amorphous In-Zn-O (In:Zn = 1:1) containing one interstitial O2 molecule, charge 0, as a triplet O2 molecule, with O bonded to In at 2.60 Å, and O bonded to Zn at 2.29 Å, Zn at 2.40 Å
functional: r2SCAN
remark: a learned potential made the glass
oxygen–oxygen bond length: 1.232 Å
highest harmonic vibrational frequency of the defect atoms (host fixed): 1384 cm⁻¹
average Bader charge of those O atoms: -0.15 e

Pt(111) without adsorbates, one impact of a neutral 14.3 eV Xe atom, projectile launched 45° from the normal, aimed to miss one top-layer platinum atom by 1.09 Å and another by 1.00 Å, 0 K substrate, taken when the projectile feels the strongest force
functional: r2SCAN
remark: not checked against measurements; one trajectory, not a mean
potential energy referenced to the undisturbed surface and a distant projectile: 6.16 eV